{"formula": "PbInIO6", "sg": "No. 149", "xc": "DFT-r2SCAN", "ab-plane hole mass [m_e]": 0.84, "hole effective mass along c [m_e]": 0.62}
{"formula": "NbV5Rh2", "sg": "No. 115", "xc": "DFT-r2SCAN", "formation energy [eV/atom]": -0.3}
{"formula": "CaLa5Ga3", "sg": "No. 193", "xc": "DFT-r2SCAN", "Bader volume averaged over Ca sites [Å3]": 16.7, "Bader volume averaged over La sites [Å3]": 27.4, "Bader volume averaged over Ga sites [Å3]": 36.0}
{"formula": "Mn3Rh4Sn", "sg": "No. 139", "xc": "DFT-r2SCAN", "magnetic moment [μB per atom]": 1.7}
{"formula": "Sr2IrGe", "sg": "No. 38", "xc": "DFT-r2SCAN", "real dielectric function ε1(633 nm)": -3.3, "imaginary part of the relative permittivity at 633 nm": 17}
{"formula": "GdAlO3", "sg": "No. 74", "xc": "DFT-r2SCAN", "electron effective mass [m_e]": 45.00}
{"formula": "Rb2Cu2NpTe4", "sg": "C2/m", "xc": "r²SCAN+rVV10 shifted to the HSE06 gap", "long-wavelength refractive index": 2.93, "electronic dielectric constant": 8.61, "refractive index at 589 nm": 2.39, "double refraction at long wavelengths": 0.690, "optical anisotropy Δn (589 nm)": 1.002, "energy at which direct absorption first reaches 1 per micrometre [eV]": 0.81}
{"formula": "defect chalcopyrite HgAl2Se4", "sg": "I-4", "xc": "r²SCAN shifted to the HSE06 gap", "real part of the refractive index at 589 nm with the electric field perpendicular to c": 2.76, "refractive index along the c axis at 589 nm": 2.67}
{"formula": "C10H4Br4N2", "sg": "No. 2", "xc": "r²SCAN+rVV10", "Bader volume averaged over C sites [Å3]": 9.6, "Bader volume averaged over H sites [Å3]": 6.4, "Bader volume averaged over N sites [Å3]": 16.5, "Bader volume averaged over Br sites [Å3]": 34.0}
{"formula": "RbLiFe2Cl8", "sg": "No. 12", "xc": "r²SCAN+U+rVV10", "valence-band separation Ev1 − Ev2 within the VBM spin channel [eV]": 0.02}
{"formula": "La3RuAg2", "sg": "No. 71", "case": "99Ru Mössbauer resonance", "xc": "DFT-r2SCAN", "ruthenium isomer shift referenced to metallic ruthenium [mm/s]": 0.38, "electric quadrupole interaction parameter eQV_zz for ruthenium [mm/s]": -0.46, "Vzz(Ru) [×10²¹ V/m²]": -5.89, "ηQ(Ru)": 0.39}
{"formula": "Li3Sn2", "sg": "No. 11", "xc": "DFT-r2SCAN", "lightness in the CIE L*a*b* color space": 83, "CIE a*": -2, "colour coordinate b*": 3, "metric chroma C*ab": 3}
{"formula": "RbPbVS4", "sg": "P21/m", "xc": "r²SCAN+rVV10", "electron effective mass [m_e]": 3.30}
{"formula": "BaZr2As2O", "sg": "No. 123", "xc": "DFT-r2SCAN", "Vzz(Ba) [×10²¹ V/m²]": -0.02, "Vzz(Zr) [×10²¹ V/m²]": 14.2, "ηQ(Zr)": 0.27, "Zr quadrupolar coupling constant CQ (absolute value) [MHz]": 60.6, "highest-frequency Zr NQR line [MHz]": 17.9, "Vzz(As) [×10²¹ V/m²]": -2.39}
{"formula": "InBF4", "sg": "No. 62", "xc": "DFT-r2SCAN", "first-order pressure coefficient of the electronic gap [meV/GPa]": -106, "calculated band gap volume deformation potential [eV]": 1.93, "calculated logarithmic volume derivative of the minimum direct bandgap [eV]": 1.70, "incompressibility K [GPa]": 18.2}
{"formula": "TiMoB", "sg": "No. 63", "xc": "DFT-r2SCAN", "remark": "metallic, and in good metals electrons carry most of the heat", "electronic thermal conductivity κe at 300 K estimated using the Wiedemann-Franz law [W/m·K]": 68, "bulk-to-shear modulus ratio": 1.75, "longitudinal wave velocity [km/s]": 7.64, "shear wave velocity [km/s]": 4.35, "average sound velocity [km/s]": 4.84, "Debye temperature θD [K]": 626, "κph,min [W/m·K]": 1.7}